Calculated properties

Cl_Co at the CSL interface between B20-type CoSi(001) and Ru(0001) (substituting for Co 0.4 Å from the interface plane, one solute atom per 0.96 nm², matched at 5:15 surface cells, rotated by 11.6°, Ru strained by 2.5% and -1.4%) was studied in DFT (r2SCAN) (remark: not checked against measurements; an idealized interface, with no sites tried inside the Ru; r2SCAN probably overstates its magnetism; may not be fully relaxed; the host has moments that may be an artifact; the interface was relaxed in a higher electronic state), where its E_seg vs. substitutional solute in bulk CoSi (E_seg < 0: segregation favored) equals -2.51 eV. substitutional Cu_Co at the coincidence boundary between B20 CoSi (001) and TaN (0001) in the WC structure with Ta termination (substituting for Co 0.9 Å from the interface plane, one solute atom per 1.54 nm², matched at 8:21 surface cells, rotated by 0°, TaN strained by -0.5% and -1.5%) was studied in DFT (r2SCAN) (remark: not checked against measurements; an idealized interface, with no sites tried inside the TaN; r2SCAN probably overstates its magnetism; the host has moments that may be an artifact; the interface was relaxed in a higher electronic state), where its E_seg vs. substitutional solute in bulk CoSi (E_seg < 0: segregation favored) equals -0.18 eV. Ru_Co at the coincidence interface of B20 CoSi(001) with O-terminated α-quartz SiO2(0001) (one solute atom per 1.54 nm², matched at 8:7 surface cells, rotated by 0°, SiO2 strained by 2.9% and 1.8%) was studied in DFT-PBEsol (remark: not checked against measurements; an idealized interface, with no sites tried inside the SiO2; the partner has distorted; the host has moments that may be an artifact; the interface was relaxed in a higher electronic state), where its segregation energy at the most stable site, relative to a substitutional site in bulk CoSi (negative = favorable segregation) equals -0.65 eV.